C$_2$H$_5$ adlayer on the Al/Cu-terminated (101) surface of θ-CuAl$_2$, supercell area of 1.41 nm²
functional: r2SCAN+rVV10//rev-vdW-DF2
remark: not checked against measurements; the surface itself rearranges; at best metastable in rev-vdW-DF2; may be far too high, as forms that rebuild the surface were set aside
integral formation energy per adsorbate at 9.2 nm⁻², CH$_4$(g)/H$_2$(g) references: 1.80 eV
integral formation energy per adsorbate at 9.9 nm⁻², CH$_4$(g)/H$_2$(g) references: 1.99 eV

iridium (100) substrate carrying an adsorbed layer of atomic boron, supercell area of 1.19 nm²
functional: rev-vdW-DF2
remark: lies above a mixture of thinner and denser layers in rev-vdW-DF2
integral formation energy per adsorbate at 10.1 nm⁻², BH$_3$(g)/H$_2$(g) references: -1.98 eV

an adlayer of atomic Cl on Al-terminated NiAl(100), 1.0 nm² cell
functional: optB88-vdW//rev-vdW-DF2
remark: not checked against measurements
integral formation energy per adsorbate at 10.0 nm⁻², referred to gaseous Cl$_2$: -2.60 eV
integral formation energy per adsorbate at 12.1 nm⁻², referred to gaseous Cl$_2$: -2.21 eV

rhodium (100) substrate carrying an adsorbed layer of atomic carbon, supercell area of 1.16 nm²
functional: RPBE//rev-vdW-DF2
remark: the surface itself rearranges; the thin slab's top layer has slid
integral formation energy per adsorbate at 13.8 nm⁻², CH$_4$(g)/H$_2$(g) references: 1.74 eV
integral formation energy per adsorbate at 17.2 nm⁻², CH$_4$(g)/H$_2$(g) references: 1.90 eV

an adlayer of CH3CH(CH2)CH3 on Al-terminated Ni2Al3(10-11), 1.21 nm² cell
functional: RPBE//rev-vdW-DF2
remark: not checked against measurements
integral formation energy per adsorbate at 0.8 nm⁻², CH$_4$(g)/H$_2$(g) references: 2.69 eV
integral formation energy per adsorbate at 1.7 nm⁻², CH$_4$(g)/H$_2$(g) references: 2.72 eV
integral formation energy per adsorbate at 2.5 nm⁻², CH$_4$(g)/H$_2$(g) references: 2.79 eV
integral formation energy per adsorbate at 3.3 nm⁻², CH$_4$(g)/H$_2$(g) references: 2.86 eV
integral formation energy per adsorbate at 4.1 nm⁻², CH$_4$(g)/H$_2$(g) references: 3.08 eV
integral formation energy per adsorbate at 5.0 nm⁻², CH$_4$(g)/H$_2$(g) references: 3.56 eV

I adatoms on Al-terminated D023-ZrAl$_3$(110), supercell area of 1.47 nm²
functional: r2SCAN+rVV10//rev-vdW-DF2
remark: not checked against measurements
integral formation energy per adsorbate at 0.7 nm⁻², referred to gaseous I2: -2.12 eV
integral formation energy per adsorbate at 2.0 nm⁻², referred to gaseous I2: -2.13 eV
integral formation energy per adsorbate at 2.7 nm⁻², referred to gaseous I2: -2.03 eV
integral formation energy per adsorbate at 4.1 nm⁻², referred to gaseous I2: -1.94 eV
integral formation energy per adsorbate at 4.8 nm⁻², referred to gaseous I2: -1.87 eV
integral formation energy per adsorbate at 5.4 nm⁻², referred to gaseous I2: -1.79 eV